MACE-MPA-0 (machine-learned potential) run on CuCdScO3 (P3m1, No. 156) finished: C11 = 186.5 GPa, C12 = 85.80 GPa, C13 = 40.34 GPa, C33 = 107.0 GPa, C44 = -15.57 GPa
MACE-MPA-0 (machine-learned potential) run on GeAl2O4 (Fd-3m) (remark: doubtful: the cell is unstable against strain in DFT) finished: C11 = 206.6 GPa, C12 = 135.5 GPa, C44 = -57.09 GPa
PET-OMAD-S (machine-learned potential) run on AuAgIn (F-43m) finished: C11 = 76.19 GPa, C12 = 83.40 GPa, C44 = -4.53 GPa
MACE-MPA-0 (machine-learned potential) run on HgPbSe2 (P3m1) (remark: doubtful: the cell is unstable against strain in DFT) finished: C11 = 35.12 GPa, C12 = 20.08 GPa, C13 = 22.38 GPa, C33 = 33.69 GPa, C44 = -2.58 GPa
PET-MAD-S 1.6 (machine-learned potential) run on RbMg2AsS (I-4m2) finished: C11 = 48.10 GPa, C12 = 31.71 GPa, C13 = 16.17 GPa, C33 = 75.22 GPa, C44 = -10.26 GPa
PET-OMat-S (machine-learned potential) run on Ag2AuSn (P3m1) finished: C11 = 78.62 GPa, C12 = 77.21 GPa, C13 = 61.41 GPa, C33 = 128.4 GPa, C44 = 7.14 GPa
MACE-MPA-0 (machine-learned potential) run on Ba2OsAlSe6 (Fm-3m, No. 225) finished: C11 = 81.53 GPa, C12 = 36.69 GPa, C44 = -16.37 GPa
PET-OMAD-S (machine-learned potential) run on SbGaAl2N4 (P-42m) finished: C11 = 192.2 GPa, C12 = 136.3 GPa, C13 = 139.9 GPa, C33 = 197.7 GPa, C44 = -725.5 GPa